Compound  Space group  Case  Theory  Result
In3AlP2Sb2  P3m1  -  DFT-LDA  formation energy -0.1 eV/atom
TiPtCu4  F-43m  -  GGA-PBEsol  compression modulus 193 GPa
Co2HfSi2  I4/mmm  +1.5% biaxial strain in the (100) plane  optB88-vdW  density of states within about 0.2 eV of the Fermi energy 0.525 states/eV per atom; strain energy E_s 5.824 meV/atom; mean in-plane stress σ_∥ (positive = tensile) 4.668 GPa
Sc2InAlN4  Cmmm  -3% biaxial strain in the (100) plane, other dimensions held  GGA-PBEsol  strain energy E_s 34.69 meV/atom; mean in-plane stress σ_∥ (positive = tensile) -17.95 GPa
ordered Cd0.2Zn0.8S0.4Te0.6  R3m  +1.6% equibiaxial strain in (10-10)  WC  computed energy gap 0.3 eV
Pt2CuGa  Pmmm  -  r²SCAN  density of states within about 0.2 eV of the Fermi energy 0.243 states/eV per atom; average Fermi velocity 8.951 10⁵ m/s; orientationally averaged unscreened plasma frequency 6.669 eV; product of resistivity and electron mean free path, averaged over directions 11.35 10⁻¹⁶ Ω m²
PbLa2TiO6  R-3  -  PBEsol+U  hole effective mass (harmonic mean over directions) 0.882 m_0
NiAu2Zn  P4mm  -  DFT-LDA  computed energy gap 0.0 eV